Calculated properties

Within DFT (r2SCAN), monoclinic Ho₅Ni₃Be (C2/m) is found to have a density of 8.93 g/cm^3, an energy above the convex hull of competing phases of 32 meV atom⁻¹ and a density of states at the Fermi level of 0.74 per eV per atom.
Within hybrid DFT (HSE06), orthorhombic RbK₅S₃ (Imm2) is found to have a calculated bandgap of 3.20 eV.
Within r2SCAN+U, FePO4 (I-4) is found to have a density of 2.52 g/cm^3 and an energy above the convex hull of competing phases of 28 meV atom⁻¹. Experiment gives FePO4 (phase not stated) a density of 3.04 g/cm³.
Within hybrid DFT (HSE06), tetragonal LiGaO₂ (lithium gallate) (I4̄2d) is found to have a formation enthalpy of -2.10 eV/atom.
Within hybrid DFT (HSE06), orthorhombic Rb₃AgO₂ (Ibam) is found to have a calculated bandgap of 2.83 eV.
Within DFT (PBE), hexagonal Sc₃Ti₂Si₃ (P6₃/mcm) is found to have a net magnetization of 0.00 μB per atom.
Within DFT (r2SCAN), tetragonal YbBeGe (P4/nmm) is found to have a formation enthalpy of -0.51 eV/atom.
Within DFT (r2SCAN), CdCO3 (Pnma) is found to have a net magnetization of 0.00 μB per atom.
Within DFT (r2SCAN), K2B11C (P4mm) is found to have a formation enthalpy of -0.14 eV/atom.
Within hybrid DFT (HSE06), orthorhombic La₂SeS₂ (Pnma) is found to have a calculated Eg^dir of 1.47 eV, a density of 5.39 g/cm^3 and an energy above the convex hull of competing phases of -8 meV atom⁻¹.
monoclinic Tm₂NiSiO₆ (P2₁/c) was studied in DFT (PBE), where its formation enthalpy equals -2.75 eV/atom.
Within PBE0, monoclinic PbSbF₅ (Cm) is found to have a calculated bandgap of 6.47 eV.
orthorhombic Li₆AlP₃ (Imm2) was studied in LAK, where its formation enthalpy equals -0.79 eV/atom.
tetragonal Au(BF₄)F (P4/n) was studied in DFT (r2SCAN), where its net magnetization equals 0.00 μB per atom.
Within derived from the RPA on formation and cohesion (on PBEsol's orbitals), Sr2BeN2 (I4/mmm) is found to have a formation energy per nitrogen atom in the random phase approximation of -2.29 eV.
monoclinic CsPdAgAs₂ (P2₁/m) was studied in DFT (r2SCAN), where its shear modulus G equals 5 GPa and its Young's modulus E equals 15 GPa.